Calculated properties

* MgMnC2O6 in R-3: HSE03 largest single-site spin moment (m_max) 4.298 μB
* thortveitite-type Mn2O7P2, (100) in-plane biaxial strain of -1%: AM05 largest single-site spin moment (m_max) 4.585 μB, total energy per atom referenced to zero strain 1.421 meV per atom, average in-plane normal stress (+ tensile, − compressive) -2.008 GPa
* NiSO4 in Cmcm: HSE06 largest single-site spin moment (m_max) 1.767 μB [experiment: ordered moment 2.1 μB (CrVO4 type, for Ni, neutron diffraction)]
* O6TiY3 in No. 189, +2% biaxial strain parallel to (0001), zero out-of-plane strain: HSE03 largest single-site spin moment (m_max) 0.720 μB
* BiFeO8Ta2 in No. 8, +2% strain along the [010] axis, no transverse cell relaxation: PBEsol largest single-site spin moment (m_max) 3.973 μB, total energy per atom referenced to zero strain 5.232 meV per atom, uniaxial stress (tension positive) 6.927 GPa
* MnNiO6Ti2 in No. 146, shear strain of +1.12% between the [11-20] and [0001] directions: PBEsol+U largest single-site spin moment (m_max) 4.487 μB
* CrO6SSr2 in No. 87: PBE+U largest single-site spin moment (m_max) 3.700 μB
* O3-type CrNaO2: r2SCAN (remark: not the ground state) largest single-site spin moment (m_max) 2.889 μB
* Co12Eu2Si7 in No. 174: PBE+U largest single-site spin moment (m_max) 6.640 μB
* Cd2MnZnTe4 in Cm, +3% uniaxial strain along [100]: PBE largest single-site spin moment (m_max) 4.122 μB, total energy per atom referenced to zero strain 4.557 meV per atom, uniaxial stress (tension positive) 1.420 GPa
* KFeSe2 in C2/c, +2% biaxial strain in the (001) plane: r2SCAN largest single-site spin moment (m_max) 3.344 μB, total energy per atom referenced to zero strain 2.363 meV per atom, average in-plane normal stress (+ tensile, − compressive) 0.628 GPa [experiment: unstrained KFeSe2 (C2/c): ordered moment 3 μB (for Fe, moment perpendicular to chain)]
* AlEu2Ir4Si4 in No. 63: PBE+U largest single-site spin moment (m_max) 6.720 μB